Compound & Symmetry & System & Functional & Remark & Result \\
\hline
the reaction Al(dmap)* → Al* + dmap* on Al/Cu-terminated η2-CuAl(001) (axes b < c < a) & - & dmap: 1-dimethylamino-2-propoxide & rev-vdW-DF2 & DFT didn't follow the whole path & Al-N distance in the transition state (breaking bond) 2.54 Å; magnitude of the transition state's imaginary frequency (rigid slab) 26 cm-1; net Bader charge on the adsorbate in the transition state -0.64 e; zero-point correction to the forward barrier -0.06 eV \\
the gas-phase protolysis Ta(NH2)Cl4 + NH3 → Ta(NH2)2Cl3 + HCl & - & - & ωB97X-D3(BJ) & - & activation entropy at 298 K and 1 bar (from separated reactants, singlet path) -146.1 J/(mol K); zero-point contribution to the activation enthalpy (from separated reactants, singlet path) -5.0 kJ/mol \\
Ta(110) (clean surface) & - & surface Ta atom (bonded to 10 Ta, and to 2 Cl and Mo of the adsorbate; 0.1 Å above the adsorbate-free surface's top heavy atom; one of 2 alike) beside intact adsorbed MoCl5, coverage 0.81 per nm² & RPBE ΔSCF on r²SCAN+rVV10 geometries & its lab check passed, but had no case like this; at best metastable, as a reacted form is lower & core-level Ta 4f7/2 binding energy (from the Fermi level, calibrated to one measured line) 22.28 eV; core-level Ta 4f7/2 binding-energy shift (relative to the substrate's own line) 0.71 eV \\
bixbyite In2O3 & Ia-3 & C on O's site next to Ti on In's site, in its lowest form at each charge & HSE06 & the supercell may bias an open shell's anisotropy; not checked against measurements & change in formation energy at a hydrostatic volume change of -1.5% (charge +2, Fermi level at the valence band top) 4 meV; change in formation energy at a hydrostatic volume change of +1.5% (charge +2, Fermi level at the valence band top) -10 meV; change in formation energy at -2% biaxial strain in the (001) plane in the most favourable orientation (charge +2, Fermi level at the valence band top) -121 meV; change in formation energy at +2% biaxial strain in the (001) plane in the most favourable orientation (charge +2, Fermi level at the valence band top) -80 meV; change in formation energy at -1% strain under uniaxial stress along [110] in the most favourable orientation (charge +2, Fermi level at the valence band top) -32 meV; change in formation energy at +1% strain under uniaxial stress along [110] in the most favourable orientation (charge +2, Fermi level at the valence band top) -25 meV \\
amorphous In-Zn oxide (In:Zn = 1:3) & - & O atom (neighbours Zn at 1.99 Å (which has 4 O), In at 2.11 Å (6 O), Zn at 2.16 Å (5 O), In at 2.20 Å (6 O)), defect-free, quenched sample 5, rearranged to a lower form, 1 eV broadening, energy scale calibrated to ZnO's measured peak & r²SCAN with half a core hole & such values missed their lab check; a learned potential made the glass & onset of the O K-edge absorption (where the cross-section reaches 0.25 Mb) 531.64 eV; centroid of the O K-edge absorption (over 528 to 548 eV) 538.22 eV; peak energy of the O K-edge absorption (1st of 2 peaks) 533.3 eV; peak energy of the O K-edge absorption (2nd of 2 peaks) 538.0 eV \\
W(CH3)6 (g) + 6 O2 (g) = W (s) + 6 CO2 (g) + 9 H2 (g) & - & - & r²SCAN+rVV10//rev-vdW-DF2 & this method missed its lab check, putting depositions too far uphill & electronic reaction energy -23.36 eV; reaction free energy with each gas at 1 bar (200 °C) -28.85 eV; reaction free energy with each gas at 1 bar (300 °C) -29.73 eV; reaction free energy with each gas at 1 bar (400 °C) -30.62 eV \\
initially bare Au(111), after adsorbing 3.4 O per nm² & - & reaction H2O(g) → O(surface) + H2(g), 0.87 nm² cell & rev-vdW-DF2//r²SCAN+rVV10 & r2SCAN+rVV10 missed its lab check; a rebuilt layer, which a real surface needn't reach & mean reaction energy (from zero up to this coverage) 2.31 eV \\
the reaction SiCH3* → CH3* + Si* on Ni/Si-terminated NiSi(010) (axes b < a < c) & - & - & harmonic transition-state theory on RPBE//rev-vdW-DF2 & - & log10 of the forward rate constant in s⁻¹ (200 °C) 0.6; log10 of the forward rate constant in s⁻¹ (300 °C) 2.6; log10 of the forward rate constant in s⁻¹ (400 °C) 4.0; log10 of the backward rate constant in s⁻¹ (300 °C, per site at unit coverages) 4.8 \\